an isolated pair of neutral Cu and Ga atoms, lowest electronic state found, classical scattering by the repulsive part of the potential, by centre-of-mass energy / scalar-relativistic LDA (remark: not checked against measurements) / momentum-transfer cross section at 100 eV: 3.55 Å² / momentum-transfer cross section at 300 eV: 2.26 Å² / momentum-transfer cross section at 1000 eV: 1.21 Å² / momentum-transfer cross section at 3000 eV: 0.614 Å²
sodium–iridium neutral-atom pair in isolation, collision treated classically, repulsive wall only, lowest state found, as a function of relative translational energy / scalar-relativistic LDA (remark: not checked against measurements) / momentum-transfer cross section at 100 eV: 3.53 Å² / momentum-transfer cross section at 300 eV: 2.18 Å² / momentum-transfer cross section at 1000 eV: 1.13 Å² / momentum-transfer cross section at 3000 eV: 0.566 Å²
magnesium–strontium neutral-atom pair in isolation, collision treated classically, repulsive wall only, lowest state found, as a function of relative translational energy / scalar-relativistic Hartree-Fock (remark: not checked against measurements) / momentum-transfer cross section at 100 eV: 3.88 Å² / momentum-transfer cross section at 300 eV: 2.05 Å² / momentum-transfer cross section at 1000 eV: 0.987 Å² / momentum-transfer cross section at 3000 eV: 0.450 Å²
an isolated pair of neutral V and Zn atoms, lowest electronic state found, classical scattering by the repulsive part of the potential, by centre-of-mass energy / scalar-relativistic CCSD(T) (remark: not checked against measurements; less sure, as one determinant describes the pair poorly) / momentum-transfer cross section at 100 eV: 3.47 Å² / momentum-transfer cross section at 300 eV: 2.05 Å² / momentum-transfer cross section at 1000 eV: 1.06 Å² / momentum-transfer cross section at 3000 eV: 0.554 Å²